A complex of boron on the carbon site and germanium on the silicon site (BC–GeSi) in 4H-silicon carbide (No. 186) (4H polytype, charge -1, on the C site with 4 Si at 1.89 Å and the Si site with 4 C at 1.89 to 1.90 Å, atom: B with 3 Si at 1.90 Å and 1 Ge at 1.95 Å, part of the defect) was studied in r2SCAN meta-GGA, where its ground-state Bader charge of B equals -2.16 e.
A complex of oxygen on the nitrogen site and oxygen on the nitrogen site (ON–ON) in h-boron nitride (at the measured lattice, charge 0, atom: B with 1 O at 1.36 Å, 1 N at 1.51 Å and 1 B at 1.70 Å, 1.4 Å from the defect) was studied in r2SCAN meta-GGA, where its ground-state Bader charge of B equals 1.54 e and its Bader charge difference Δq of B (defective minus pristine crystal) equals -0.68 e.
Within r2SCAN meta-GGA, B(i) diffusion in hexagonal tantalum disilicide (No. 180) (top of the in-plane migration barrier, (001) plane, B in a 2Si+1Ta environment, host Si off-lattice) is found to have a partial charge on boron from Bader analysis of -1.57 e and a QTAIM atomic basin volume of B of 11.7 Å^3.
Within r2SCAN on r2SCAN+rVV10 geometries, a B atom (bonded to 3 C, and to N of the surface) of intact adsorbed BMe3 on bare TiN(100) (coverage 0.86 per nm²) (remark: the hole is probably overscreened in this small cell) is found to have a Bader charge of B with the core hole (hole charge included) of 0.28 e and a gain in QTAIM electron population of the adsorbate due to the core hole (exaggerates the charge transfer) of 0.80.